Computed values

With HSEsol, we obtain for Ga substituting for Si in CeMo2CSi2 (space group P4/mmm) (1 in 8) a density of states within about 0.4 eV of the Fermi energy of 0.496 states/eV per atom. Calculations on TiFe2Ir (space group F-43m) with EV93 yield a density of states within about 0.4 eV of the Fermi energy of 0.477 states/eV per atom, a spin polarisation near the Fermi level of -17.60 % and a highest spin moment of any atom of 2.906 Bohr magnetons.